Calculated properties

CsAsTe2 [P2_1/c] was studied in r²SCAN+rVV10, where its enthalpy of formation equals -0.56 eV per atom.